At the ωB97M-V/SMD//B3LYP-D4 level, the aqueous cleavage of the Si-O bond of Si(OSiH3)F2-OSiH3 (a cluster model of SiO2) by H3PO4 (3 further explicit waters, etchant at 1 mol/L, associative path) (remark: this method missed its lab check) shows a ΔG(INT1, adduct) at 25 °C relative to separated reactants of 28.3 kJ/mol, a G(TS2) − G(separated reactants) for H transfer at 25 °C of 50.8 kJ/mol and a Gibbs free energy of the third intermediate (adduct) relative to the separated reactants at 25 °C of 55.1 kJ/mol.

According to ωB97M-V/SMD//B3LYP-D4, the aqueous cleavage of the Hf-N bond of Hf(OH)3-NHHf(OH)3 (a cluster model of the oxidised surface of a nitride of Hf) by HF2⁻ (3 further explicit waters, etchant at 1 mol/L, a path on which the metal first binds the new group) (remark: this method missed its lab check; includes the metal's uptake of water; the metal may hold too few waters; forms with a further bridge, which can be much lower, were left out) has a G(first intermediate) − G(separated reactants) at 25 °C (intermediate with the bond intact and a new non-water group on the metal) of -206.0 kJ/mol, a ΔG(separated reactants → transition state 2) for forming the Hf–F bond at 25 °C of -178.2 kJ/mol, a second-intermediate free energy referenced to the free reactants (bond not yet broken, entering group other than water bonded to the metal, 25 °C) of -248.2 kJ/mol and a G_rel of the product complex (25 °C, reference: infinitely separated reactants) of -302.0 kJ/mol.

At the r2SCAN-D4/SMD//B3LYP-D4 level, the reaction in which H2O2 in water oxidizes the silicon–tin bond of the SiGeSn model cluster SiH2(OH)-SnH3 (extra explicit H2O: 3, etchant: 1 mol/L, reaction type: multistep oxidation) (remark: this method missed its lab check) shows a ΔG(INT1, adduct) at 25 °C relative to separated reactants of 56.4 kJ/mol, a Gibbs energy ΔG of the 2nd intermediate (addition complex) relative to the infinitely separated reactants at 25 °C of 34.0 kJ/mol and a TS3 ΔG relative to infinitely separated reactants, Sn-O bond formation, Si-Sn bond cleavage, O-O bond cleavage and H transfer, 25 °C of 37.3 kJ/mol.

According to ωB97M-V/SMD//B3LYP-D4, Al–O bond cleavage in Al(OH)2(H2O)-OAl(OH)2(H2O) (Al2O3 cluster model) by HO2⁻ in aqueous solution with the anion's O–O bond left intact (extra explicit waters: 3, etchant: 1 M, path: new group binds to the metal first) (remark: this method missed its lab check; includes the metal's uptake of water; the metal may hold too few waters; forms with a further bridge, which can be much lower, were left out) has a G(first intermediate) − G(separated reactants) at 25 °C (intermediate with the bond intact and a new non-water group on the metal) of -27.4 kJ/mol.

At the LC-ωPBE-D3(BJ)/SMD//B3LYP-D4 level, the reaction in which Br2 in water oxidizes the indium–antimony bond of the InSb model cluster In(OH)2(H2O)-SbH2 (extra explicit H2O: 3, etchant: 1 mol/L, reaction type: multistep oxidation) (remark: this method missed its lab check; includes the metal's uptake of water; the metal may hold too few waters) shows a ΔG_INT1 vs. separate reactants (oxidant split, bond unbroken, no new ligand other than H2O on the metal, 25 °C) of -193.2 kJ/mol, a relative free energy of the second intermediate (reference: separated reactants), bond not yet broken, oxidant already split, no new ligand apart from water on the metal, 25 °C of -212.7 kJ/mol, a Gibbs free energy of TS3 (In-Sb bond cleavage) relative to the separated reactants at 25 °C of -182.5 kJ/mol and a G_rel of the product complex (25 °C, reference: infinitely separated reactants) of -290.6 kJ/mol.